Calculated properties

At the TASK level, Cd$_4$S$_2$SnTe$_3$ (space group No. 160) shows an effective mass of electrons of 0.33 m_0.

At the r2SCAN+D3(BJ) level, lutetium pyrosilicate (space group No. 14) shows an effective mass of electrons of 0.47 m_0.